First-principles data

[ωB97X-D3(BJ)] gaseous BMe3(thf), name: trimethyl(tetrahydrofuran)boron: B partial atomic charge (Hirshfeld) = 0.09 e, charge per CH3 ligand (Hirshfeld) = -0.14 e, Hirshfeld group charge of tetrahydrofuran = 0.33 e